When Pt8Zn2Ga (C2/m) is calculated with r2SCAN, the absorption cross section per particle volume (C_abs/V) for a small sphere immersed in water, 400 to 700 nm is 14 μm²/μm³ and the absorption cross section per particle volume (C_abs/V) for a small sphere immersed in water, 700 to 1350 nm is 3.6 μm²/μm³.

When Ag1 Sn3 Sr2 (Fmmm) is calculated with r2SCAN, the absorption cross section per particle volume (C_abs/V) for a small sphere immersed in water, 400 to 700 nm is 14 μm²/μm³ and the absorption cross section per particle volume (C_abs/V) for a small sphere immersed in water, 700 to 1350 nm is 5.1 μm²/μm³.